{"compound": "Zr₂IrGa₈", "space_group": "P4/mmm", "method": "DFT-r2SCAN", "unscreened free-carrier plasma energy ħω_p [eV]": 5.35, "minimum unscreened plasma energy over polarizations [eV]": 3.94, "lowest volume plasmon energy E_p [eV]": 15.37, "LSPR quality factor −ε′/ε″ (λ = 633 nm)": 0.06, "opaque-surface solar absorptance α_sol [%]": 37, "visible transmittance T_vis at a film thickness of 10 nm [%]": 23}
{"compound": "KBe₂GaF₈", "space_group": "C2/m", "method": "DFT-r2SCAN", "V/N [Å^3/atom]": 13.2}
{"compound": "PbRuF₇", "space_group": "P-1", "method": "r²SCAN+rVV10", "average Pb Bader charge [e]": 1.68, "average Ru Bader charge [e]": 2.54, "average F Bader charge [e]": -0.60}
{"compound": "Na3LaU2N6", "space_group": "C2/m", "method": "DFT-r2SCAN", "calculated direct band gap with SOC [eV]": 0.82}